First-principles data

Crystal  Symmetry  Case  Method  Remark  Result
Fe₄RuIrAl₆  No. 139  -  PBEsol  -  Poisson's ratio (Hill average) 0.254; longitudinal speed of sound in a polycrystal 6.756 km/s; transverse speed of sound in a polycrystal 3.881 km/s; elastic Debye temperature 558.3 K
RbHO  No. 36  -  HSE06  -  calculated smallest direct gap 5.324 eV
Cu3Ag  P-6m2  -  PBEsol  -  elastic constant C13 95.09 GPa; elastic constant C33 243.1 GPa; elastic constant C44 38.35 GPa; Drude plasma energy (mean over directions) 8.556 eV; Drude plasma energy (in the basal plane) 8.590 eV; Drude plasma energy (along c) 8.486 eV
Sc5AlN6  P2/m  -  optPBE-vdW  -  volume 11.1 Å³/atom
InAl₃Sb₂As₂  No. 160  at the lattice parameters of InGa₃Sb₂As₂  HSE06  -  calculated smallest direct gap 0.934 eV
WV₂S₂Se₄  No. 8  at the lattice parameters of WMo₂S₂Se₄  MS0  -  density of states within about 0.2 eV of the Fermi level 0.174 states/eV per atom; spin polarisation near the Fermi level -10.96 %; largest spin moment on one atom 1.200 μB
monoclinic Ga2S3  Cc  +1.2% biaxial strain in the (001) plane  PBEsol  -  energy relative to the unstrained cell 1.244 meV/atom; mean in-plane stress, positive in tension 0.743 GPa
ordered MgS₀.₈Te₀.₂  No. 119  biaxially strained by +1.5% in the (001) plane  PBEsol  -  lowest optical phonon at the zone centre (negative if imaginary) 50.07 cm⁻¹
ScAl₂N₃  No. 119  at 2.5 GPa  PBEsol  without LO-TO splitting  highest zone-center phonon 756 cm-1
Heusler FeCo₂Ge  -  +1.6% [111] uniaxial strain  HISS  -  lowest optical phonon at the zone centre (negative if imaginary) 175.6 cm⁻¹
Sc3Zr  Cmmm  -  LDA (VWN)  -  density of states within about 0.2 eV of the Fermi level 1.724 states/eV per atom; mean Fermi velocity 2.058 10⁵ m/s
CaYCuSi  No. 216  -  HSE06  -  formation energy -0.39 eV/atom
In₂GeS  No. 122  -  OFR2  -  formation energy -0.31 eV/atom
Sr₂LuPO₆  No. 225  -  r²SCAN+D3(BJ)-ATM  doubtful: it includes the strain energy of another functional's geometry  formation energy -3.15 eV/atom
Pb₄CdSTe₄  No. 166  +1% [11̄00] uniaxial strain  HSE06  -  mean transverse strain -0.341 %
wurtzite BeTe  -  -  r2SCAN  -  volume 22.7 Å³/atom